* trigonal Ga4P2AsSb in P3m1: AM05 (remark: doubtful: it includes the strain energy of another functional's geometry) E_form -0.26 eV per atom